Simulation summary

Na3CrO4, (100)-oriented slab, thickness t ≈ 10 Å (ordered-cell indices), Se substitution at the outermost O sites by MS-B86bl → electron affinity 4.79 eV
CdSn4Te5(110) surface (I4), d_slab = 7.0 Å by r²SCAN+SOC → electron affinity 3.82 eV
Cu2ZnGeTe4 (I-4) by r²SCAN → lattice constant a 6.029 Å, lattice constant c 11.97 Å
HgGa2Se2(010) surface (C2/m), d_slab = 7.5 Å by HSE06 → ionization energy 4.68 eV
TiHf2TaSe8 (C2/m), Se-site Te (Te_Se) (next to 1 Hf and 2 Ta), 1 out of 24 by LDA → density of states within about 0.4 eV of the Fermi level 0.388 states/eV per atom
In3Ga2As2Sb3(11-20) surface (R3m), d_slab = 8.8 Å by PBEsol → electron affinity 3.97 eV
Ti2MoGa2 (P4/mbm), Ga-site Ge (Ge_Ga), 1 out of 12 by HSE06 → density of states within about 0.4 eV of the Fermi level 0.443 states/eV per atom
WPd3Cu2 (P4/mmm) by PBEsol → formation energy -0.09 eV per atom